DFT results

| compound | symmetry | system | method | result |
|---|---|---|---|---|
| TaMn₄Co₁₀Ge₅ | R-3m, No. 166 | - | DFT (r2SCAN) | calculated density 9.48 g/cc; E_hull (compound itself excluded from the hull) 20 meV atom⁻¹; cohesion energy 4.65 eV per atom; density of states at the Fermi level 0.21 per eV per atom |
| PtInSn | F-43m | - | DFT (r2SCAN) | net magnetic moment μ 0.00 μB per atom |
| ZrReB | Pmma | - | DFT (r2SCAN) | incompressibility 236 GPa |
| BaFe(SO4)2 | C2/m | element: Fe | PBEsol+U+V (U and V by linear response) | maximum atomic moment m_max within PBEsol+U+V 3.44 μB |
| Y₂Cl₃ | C2/m, No. 12 | - | r2SCAN+rVV10 | calculated density 3.69 g/cc; E_hull (compound itself excluded from the hull) -61 meV atom⁻¹; cohesion energy 4.76 eV per atom |
| ZnFeCrO₄ spinel | Imma, No. 74 | - | r2SCANh | computed smallest direct gap 2.06 eV; calculated density 5.40 g/cc |
| Hg₂PtI₆ | P-1, No. 2 | - | r2SCAN+rVV10 | cell volume per atom 37.1 Å³/atom |
| K₅Ag₃F₁₂ | R-3, No. 148 | - | DFT (r2SCAN) | calculated density 3.74 g/cc; E_hull (compound itself excluded from the hull) 18 meV atom⁻¹; cohesion energy 3.34 eV per atom |